orthorhombic NiPtSi in #62, (210) facet, slab: large by r²SCAN -> H adsorption energy (r2SCAN) -0.50 eV, r2SCAN-calculated adsorption energy E_ads for CO -1.61 eV, r²SCAN adsorption energy difference ΔE_H − ΔE_CO 1.11 eV
Na3Cd2SbO6 in C2/m by r²SCAN -> shear modulus 50 GPa, modulus of elasticity 127 GPa
tetragonal La4YAu2Bi in #140 by r²SCAN+rVV10 -> largest atom-resolved magnetic moment 0.08 μB, μ_0M_s 0.04 T, Fermi-level spin polarization magnitude 33 %, energy of the lowest non-ferromagnetic order relative to the ferromagnetic state 7 meV per magnetic atom
tetragonal CsMn6Ge2 in #123 by r²SCAN -> ρ 5.05 g cm⁻³, signed distance to the hull of all other phases (positive above) 81 meV atom⁻¹, cohesive energy per atom 3.15 eV/atom, density of states at the Fermi level 0.45 per eV per atom
hexagonal WOs3Ir3 in #176, (12-31) facet by r²SCAN -> surface energy per unit area 3.5 J/m2
V11Se16 in P-1 by PBEsol (remark: the magnetic order is undecided) -> largest atom-resolved magnetic moment 1.47 μB, μ_0M_s 0.03 T, Fermi-level spin polarization magnitude 3 %, energy of the lowest non-ferromagnetic order relative to the ferromagnetic state -25 meV per magnetic atom
tetragonal Sr29La2O32 in #139 by HSE06 -> calculated bandgap energy 4.6 eV
triclinic NaLiAl3SbTe4 in #1 by r²SCAN+rVV10 -> ρ 3.97 g cm⁻³, signed distance to the hull of all other phases (positive above) 58 meV atom⁻¹, cohesive energy per atom 3.32 eV/atom
trigonal Hg9O2F14 in #147 by an optimally tuned hybrid with spin-orbit coupling -> calculated bandgap energy 2.3 eV
monoclinic MnGa6 in #11 by r²SCAN -> calculated bandgap energy 0.0 eV
triclinic SnVO3(PO4) in #2, (001) facet by r²SCAN+rVV10 (remark: about 0.9 eV more on a face of like energy) -> semilocal ionization energy 8.58 eV, electron affinity (semilocal DFT) 4.85 eV
EuBr2 in Pa-3, (111) surface by r²SCAN+rVV10 -> surface energy per unit area 0.3 J/m2